DFT results

adsorbate-free Mo (110) facet, In atom (bonded to 3 C, and to 3 Mo of the surface) of intact adsorbed InMe3, coverage 0.89 × 10¹⁴ cm⁻² | RPBE ΔSCF on r2SCAN+rVV10 geometries (remark: not checked against measurements; partly dissociated, with a bond stretched by over 18%; at best metastable, as a reacted form is lower) | core-level In 3d5/2 binding-energy shift (relative to In bonded to 3 C in gaseous InMe3, after adding the adsorbate-free surface's work function) -2.42 eV
CuAu-I Ga0.5Al0.5As, interstitial Ti, ordered alloy | DD-RSH-CAM (remark: a lower state may be missing; a less sure level; this method missed its lab check on levels) | 0–0 transition energy for electron capture starting from charge state +2 1.18 eV | structural relaxation energy after a defect of charge +2 captures an electron 0.16 eV | average phonon energy ⟨ħω⟩ for electron trapping at a defect of charge +2 29 meV | Huang–Rhys factor (lower bound) for electron capture in the +2 charge state 5.4 | classical barrier height E_b for radiationless electron capture at defect charge +2 1.68 eV | peak emission energy E_em for electron capture at charge +2 (if radiative) 1.02 eV
hydrogenated amorphous silicon carbonitride (SiCN:H) with 39% H (modelled as Si36N22C28H54), reaction Si-N + HF → Si-F + H-N of one molecule with one Si-N bond, lowest found in a search over such bonds | PBE0-D3(BJ) on r2SCAN+rVV10 geometries (remark: barely checked against measurements; the glass is a bond-switching model; probably about 0.2 eV too low, to judge by coupled cluster on molecules; the molecule may have easier ways to react) | transition-state energy relative to the gas-phase molecule and pristine glass -0.22 eV
monoclinic ZrO2 [P21/c], Co on Zr's site | DFT (r2SCAN) | local magnetic moment on the Co atom in charge state +2, within its PAW sphere 0.81 μB | local magnetic moment on the Co atom in charge state +1, within its PAW sphere 1.28 μB | local magnetic moment on the Co atom in charge state -1, within its PAW sphere 3.02 μB | local magnetic moment on the Co atom in charge state -2, within its PAW sphere 2.69 μB | local magnetic moment on the Co atom in charge state -3, within its PAW sphere 2.06 μB
gaseous MoMe5, name: pentamethylmolybdenum | ωB97M-V//ωB97X-D3(BJ) (remark: not checked against measurements) | IP_vert 7.14 eV | adiabatic ionisation potential (AIP) for forming the rearranged cation 6.43 eV | VEA 0.35 eV | adiabatic electron affinity E_ea 1.29 eV | vertical detachment energy of the anion 2.32 eV
RuAl [#221], Zn diffusion by exchange with a vacancy, Al sublattice, paired with V_Al, rich limits at the elemental references or the onset of spontaneous vacancy formation, other compounds not considered | PBEsol on r2SCAN geometries (remark: the same calculation in r2SCAN missed its lab check; a structure wasn't relaxed in its final electronic state; an upper bound; the vacancy wasn't relaxed in its final electronic state; diffusion in real samples may be far faster) | E_a for diffusion, equilibrium c_v, Ru-rich 5.65 eV | E_a for diffusion, equilibrium c_v, Al-rich 6.91 eV
4H-SiC, interstitial O complexed with interstitial N, 4H polytype, charge +2, spin 1/2, about Cs symmetry, nucleus: C with 1 N at 1.39 Å and 3 Si at 1.85 to 1.97 Å, 1.39 Å from the atom with the most spin | r2SCAN on HSE06 geometries (remark: in a test radical the isotropic part was over 25% off the all-electron value) | ¹³C isotropic hyperfine parameter a_iso -4.67 MHz | dipolar ¹³C hyperfine coupling constant T (A∥ = a_iso + 2T) 11.1 MHz
3-layer stack of H-MoTe2 in AbA BcB AbA stacking, sites labeled bottom to top, uppercase for anions, carriers induced equally by top and bottom gates, Fermi-Dirac occupations at 300 K, frozen geometry, potential in the vacuum above minus that below, each extrapolated to midway between the highest and lowest atoms | rev-vdW-DF2 with spin-orbit coupling (remark: the same calculation in r2SCAN+rVV10 missed its lab check) | potential step at an electron density of 3×10¹³ cm⁻² 0.0 mV
t-phase HfO2 (P42/nmc) with 12.5% Tb (cation-site basis) and 3.12% compensating O vacancies (O-site basis), unstressed, disorder represented by a single Hf28Tb4O62 quasirandom cell | r2SCAN+rVV10 (remark: the tetragonal cell is distorted, and is tetragonal only on average) | ρ 10.254 g/cm3
amorphous Ga-Zn oxide (Ga:Zn = 5:1), Zn atom (bonded to 3 O; to 4 O without the defect; 3.40 Å from the defect) at an O vacancy holding two H (charge 0; as two H on metals; the missing O was bonded to 3 Ga; nearest metals Ga at 1.6 Å, Ga at 2.0 Å, Ga at 2.1 Å, Ga at 3.5 Å and Ga at 3.5 Å) | DFT (r2SCAN) (remark: not checked against measurements; a learned potential made the glass; with the core hole its sign may differ) | initial-state Zn 1s core-level binding energy shift relative to the Zn average in the defect-free film 0.34 eV | defect-induced initial-state shift in the Zn 1s binding energy of the same atom 0.49 eV
amorphous HfO2 with 6.7 OH per nm², inhibitor layer of imidazole (bound by imidazole + OH* → C3H3N2* + H2O), 1.19 nm² cell | HSE06-D3(BJ)//r2SCAN+rVV10 (remark: r2SCAN+rVV10 missed its lab check on layers' densities and losses; one patch of a glass that a learned potential made; the full layer is unfavourable at 200 °C and 100 Pa) | reaction energy per additional molecule on increasing the coverage from 2.5 to 3.3 nm⁻² 0.41 eV | reaction energy per additional molecule on increasing the coverage from 3.3 to 4.2 nm⁻² 0.72 eV
Ge, interstitial O complexed with a single vacancy, most stable geometry for each charge state | hybrid DFT (HSE06) | change in charged-state formation energy at E_F = VBM, q = -1, hydrostatic ΔV/V = -1.5% -84 meV | change in charged-state formation energy at E_F = VBM, q = -1, hydrostatic ΔV/V = +1.5% 70 meV | change in defect formation energy at -2% biaxial strain in the (001) plane, most favorable orientation, charge state -1, Fermi level at the VBM -580 meV | change in defect formation energy at +2% biaxial strain in the (001) plane, most favorable orientation, charge state -1, Fermi level at the VBM -217 meV | ΔE_form (-1% strain, uniaxial stress ∥ [110], q = -1, E_F at VBM, most stable orientation) -212 meV | ΔE_form (+1% strain, uniaxial stress ∥ [110], q = -1, E_F at VBM, most stable orientation) -52 meV
diamond cubic Si [Fd-3m], Pb on Si's site, neutral, 1e20 defects/cm³ | r2SCAN + T-matrix and Boltzmann transport (remark: this method missed its lab check) | mode-averaged phonon-defect scattering rate at ν = 1 THz 1.9 ns⁻¹ | mode-averaged phonon-defect scattering rate at ν = 1.5 THz 31 ns⁻¹ | mode-averaged phonon-defect scattering rate at ν = 2 THz 890 ns⁻¹ | mode-averaged phonon-defect scattering rate at ν = 3 THz 48 ns⁻¹ | mode-averaged phonon-defect scattering rate at ν = 4 THz 71 ns⁻¹ | mode-averaged phonon-defect scattering rate at ν = 6 THz 89 ns⁻¹
Sb adatom on suspended single-layer 1H-MoS2 with a single Re_Mo substitution, at the relaxed adatom position | r2SCAN+rVV10 (remark: this method missed its lab check) | normal distance to the central plane of the 2D layer 3.88 Å
C15 ScIr2 [Fd-3m], r2SCAN structure | DFT (PBEsol) (remark: the lattice has imaginary phonons at 295 K in one or more functionals) | ballistic-limit conductance per cross-sectional area, current crossing the (001) plane 0.391 ×10¹⁵ S/m² | ballistic-limit conductance per cross-sectional area, current crossing the (110) plane 0.372 ×10¹⁵ S/m² | ballistic-limit conductance per cross-sectional area, current crossing the (111) plane 0.373 ×10¹⁵ S/m²
a-InGaO (In:Ga = 1:1), O atom (bonded to 2 In and 1 Ga at 1.84 to 2.24 Å), pristine, quenched model 1 | HSE06 on r2SCAN geometries (remark: such values missed their lab check; a learned potential made the glass) | C_Q(¹⁷O) 5.86 MHz